Simulation summary

NaLiSiAs₂ (space group C2/m)
functional: r2SCAN meta-GGA
convex hull distance ΔE_hull: 46 meV per atom
cohesive energy: 3.08 eV per atom
D_calc: 3.25 g/cc

Pt3AgB (space group Imm2)
functional: r2SCAN meta-GGA
E_f: -0.25 eV per atom

Sn₄AsSe₆ (space group Cc)
functional: r²SCAN+rVV10
volume: 28.3 Å^3/atom

kesterite CZGSe
functional: r2SCAN meta-GGA
bulk modulus K: 68 GPa